With rev-vdW-DF2, we obtain for acac elimination, SiI$_2$OC(CH$_3$)(CHC(CH$_3$)(O))* → acac* + SiI$_2$*, on Ni/Si-terminated NiSi(010) (b < a < c axis convention) (acac: acetylacetonate) (remark: not checked against measurements) a reaction energy (each species adsorbed separately) of -0.79 eV. With r2SCAN+rVV10, we obtain for polar orthorhombic (Pca21) HfO2 with Ba on 6.25% of the cation sites and compensating vacancies on 3.12% of the O sites (clamped to the polar phase's (111) plane at +2% biaxial strain, in its own lowest orientation, one quasi-random Hf30Ba2O62 cell) (remark: not checked against measurements) an energy relative to the polar Pca21 film of 0.0 meV per formula unit. With rev-vdW-DF2, we obtain for SiBr2CH3 adsorbed on Sc/Si-terminated ScSi(010) (axes c < a < b) (remark: some starts fell apart, so it may be short-lived) a net Bader charge on the adsorbate of -1.02 e, a work function change on adsorption (one adsorbate per 1.16 nm²) of 0.99 eV and a highest harmonic wavenumber of the adsorbate of 3010 cm-1. Calculations on the reaction O-H* + WF6 → O-WF5* + HF (first ligand exchange) on dried amorphous SiO2, with strained, exposed Si and 1.4 free OH per nm² (in-plane supercell area of 1.45 nm²) with r2SCAN+rVV10 (remark: one patch of a glass that a learned potential made) yield a zero-point correction to the transition-state energy (relative to the separated reactants) of -0.03 eV and a zero-point correction to the reaction energy (from the separated reactants to the separated products) of -0.07 eV. Calculations on Li impurity in zirconium carbide (ZrC) [#225] (element-rich limits at μ$_i$ = μ$_i$(pure element) or where a vacancy formation energy reaches zero, other compounds neglected) with RPBE on r2SCAN geometries (remark: the same calculation in r2SCAN missed its lab check) yield an equilibrium activation energy of diffusion by Zr vacancies, from its most stable site (Zr-rich) of 9.89 eV and an equilibrium activation energy of diffusion by Zr vacancies, from its most stable site (C-rich) of 8.14 eV. Calculations on Ni on Si's site in Si2N2O [Cmc21] (charge -2, spin 1, about C1 symmetry, nucleus: Si with 1 O at 1.65 Å and 3 N at 1.65 to 1.75 Å, 3.04 Å from the atom with the most spin) with HSE06 yield a net spin on the atom (in its Voronoi cell) of 0.005 electrons, a net p spin on the atom (in its PAW sphere) of 0.001 electrons and a net d spin on the atom (in its PAW sphere) of 0.002 electrons. Calculations on an Ir dopant on an Al site (Ir$_{\mathrm{Al}}$) in ordered In$_{0.5}$Al$_{0.5}$P [#115] with r²SCAN (remark: the spin is unsure; a lower state may be missing) yield a unpaired electrons (charge +1) of 1 and a local moment on the Ir atom (charge +1, in its PAW sphere) of 0.34 μB. Calculations on a Zn atom (bonded to 4 O at 1.91 to 2.04 Å) in amorphous Ga-Zn oxide (Ga:Zn = 5:1) (defect-free, quenched sample 4) with r²SCAN (remark: such values missed their lab check; a learned potential made the glass) yield a quadrupole coupling C_Q of ⁶⁷Zn of 37.5 MHz and a field-gradient asymmetry η of 0.48.